HSE06 ΔSCF on r²SCAN+rVV10 geometries predicts that an N atom (bonded to H and 2 C, and to Hf of the surface; donating an H bond to O) of intact adsorbed HNEtMe on hydroxylated m-HfO2(-111) slab with 2.3 singly coordinated and 2.3 bridge-bonded OH groups per nm² of surface (surface coverage 0.76 nm⁻²) (remark: its lab check passed, but had no case like this) has a N 1s BE (vs. E_vac of the adsorbate-free surface, one-point calibration to experiment) of 404.42 eV.